## ScPd₆In₅ (space group Cmmm)
r²SCAN results
volume-normalised absorption cross-section of a small spherical particle in water over 400–700 nm: 23 μm²/μm³
volume-normalised absorption cross-section of a small spherical particle in water over 700–1350 nm: 6.3 μm²/μm³

## Sr₂CaTaO₆ (space group P2₁/c)
HSE06 results
calculated minimum direct band gap: 0.37 eV

## C₉H₁₄O₄S (space group P1̄)
r²SCAN+rVV10 results
elastic modulus c11: 22.1 GPa
elastic modulus c12: 6.3 GPa
elastic modulus c13: 11.0 GPa
elastic modulus c22: 19.4 GPa
elastic modulus c23: 12.9 GPa
elastic modulus c33: 21.9 GPa

## TiPtZnAl (space group F-43m)
r²SCAN results
bulk modulus B0: 163 GPa

## C₄H₆Ag₂Mo₄N₆O₁₃ (space group P1̄)
r²SCAN+rVV10 shifted to the HSE06 gap results
refractive index at 589 nm in a direction 36° from the a axis: 2.07
index of refraction at 589 nm for light polarized 55° from the c-axis: 2.17
refractive index for 589 nm light polarised at an angle of 15° to the b-axis: 2.26

## Ag₄Zn₅Al₂ (space group P2/m)
r²SCAN results
ρλ along the worst axis: 15.1 ×10⁻¹⁶ Ω m²

## Mg₃Ir₂Al (space group Fd3̄m)
r²SCAN results
real part of the dielectric function at 633 nm: 0.38
imaginary permittivity ε″ at 633 nm: 21

## InCrF₆ (space group R3̄)
GW (G0W0@r²SCAN) results
calculated minimum direct band gap: 6.04 eV
calculated Eg (with SOC): 6.05 eV
magnitude of the valence-band-edge exchange splitting: 3.23 eV
energy separation between the spin-up and spin-down conduction band minima: 0.66 eV
quasi-particle pole strength at the valence band top: 0.75
Z factor at the conduction band edge: 0.77

## Sr2Pt4GaSi3 (space group P-4m2)
r²SCAN results
mean Bader charge on strontium atoms: 1.41 e
mean Bader charge on platinum atoms: -1.39 e
mean Bader charge on gallium atoms: 0.55 e
mean Bader charge on silicon atoms: 0.73 e

## Mg₂FeSbO₆ (space group P2₁/m)
r²SCAN+U results
total magnetic moment per atom: 0.00 μB per atom

## MnSnVF₆ (space group P3̄1c)
HSE06 results
size of the largest magnetic moment inside any manganese atomic sphere: 4.28 μ_B
size of the largest magnetic moment inside any vanadium atomic sphere: 2.28 μ_B

## SrMn2Ge2 (space group I4/mmm)
r²SCAN results
Mn 3d PDOS per atom integrated over occupied states: 5.6
occupied Mn 3d band center relative to the Fermi level: -3.31 eV
Ge 4s PDOS per atom integrated over occupied states: 1.6
occupied Ge 4s band center relative to the Fermi level: -8.94 eV
Ge 4p PDOS per atom integrated over occupied states: 3.7
occupied Ge 4p band center relative to the Fermi level: -2.78 eV